{"compound": "two-atom system of uncharged Sr and Te in free space", "system": "lowest state found, impact parameter b = 0, vs. Ecm", "method": "scalar-relativistic Hartree-Fock", "remark": "not checked against measurements", "distance of closest approach r0 at E = 1000 eV [angstrom]": 0.701, "distance of closest approach r0 at E = 3000 eV [angstrom]": 0.4922}